DFT results

GGA-PBE predicts that the (0001) surface of hexagonal La2O3 (P-3m1) (18.5 Å film) has an average nearest-neighbor distance of 2.439 Å, a film thickness (nucleus to nucleus) of 16.67 Å and a minimum interatomic distance of 2.356 Å.